With HSE06, we obtain for the beryllium-fluorine pair (Be_Si–F_i) in 4H-silicon carbide (4H polytype, charge 0, spin 1/2, on the hexagonal site of Si, about Cs symmetry, nucleus: Be with 1 F at 1.52 Å and 2 C at 1.71 Å, part of the defect, 2.46 Å from the atom with the most spin) a principal ⁹Be hyperfine coupling smallest in magnitude of -0.54 MHz, a middle in absolute value of the three ⁹Be principal hyperfine couplings of 2.70 MHz and a principal hyperfine value of Be-9, largest in magnitude of 2.99 MHz.